Simulation summary

According to one-shot HSE06 on r2SCAN+rVV10 orbitals and geometries, a T-phase (P42/nmc) HfO$_2$ (101) film with 6 layers of metal ions and vacuum on both sides (indexing cell 3.6 × 3.6 × 5.2 Å, adsorbates: none, defects per 45 Å² cell: 2 In_Hf and 1 V_O, dopant location: middle layers) (remark: not checked against measurements; the doped film is only metastable) has a solution energy (taking up bixbyite In2O3 and giving off monoclinic HfO2) of 0.905 eV per In.